[r2SCAN] spinel AlV₂O₄(001) slab in Fd3̄m: surface formation energy = 2.0 J/m2
[r2SCAN] tetragonal Co₁₄Pt in P4₂/mnm: magnetic moment = 1.8 μ_B/atom
[r2SCAN] orthorhombic Ca₂MgZn₂ in Immm: mean atomic volume = 25 Å³ per atom
[r2SCAN+D4] monoclinic PtV₂S₇ in C2/m: crystallographic density Dx = 4.73 g/cm3, energy above the lowest-energy combination of other phases = 124 meV/atom, total density of states (TDOS) at EF = 0.24 per eV per atom
[r2SCAN] rhombohedral YAuO₂(011̄2) slab in R3̄m: surface formation energy = 0.8 J/m2
[r2SCAN] wurtzite BeO in P63mc: crystallographic density Dx = 3.03 g/cm3, energy above the lowest-energy combination of other phases = -2964 meV/atom, cohesive energy per atom = 6.30 eV atom⁻¹; vs experiment: density 3 g/cm³ (alpha, hexagonal), cohesive energy 1172 kJ/mol (heats of formation)
[r2SCAN] chalcopyrite silver gallium disulfide(211) slab in I4̄2d: surface formation energy = 0.6 J/m2
[r2SCAN] orthorhombic V₃W in Cmmm: magnetic moment = 0.0 μ_B/atom
[r2SCAN] cubic Fe₇Os(321) slab in Im3̄m: surface formation energy = 2.7 J/m2
[r2SCAN] Gd4Si3S12 in P21/c: modulus of elasticity in shear = 18 GPa, Young's modulus = 47 GPa
[r2SCAN+rVV10] tetragonal ordered Mg₀.₈Cd₀.₂Te in I4̄: magnetic moment = 0.0 μ_B/atom
[r2SCAN+rVV10] orthorhombic CaPdGa₂ in Cmcm: mean specific surface energy of the Wulff polyhedron = 1.192 J/m2, percentage area of the main crystallographic form in the equilibrium habit = 23 %, flatness of the Wulff polyhedron = 1.19, particle elongation (Gibbs–Wulff construction) = 1.02, sphericity of the Wulff shape = 0.96, E_f of a 5 nm nanoparticle = -0.532 eV atom⁻¹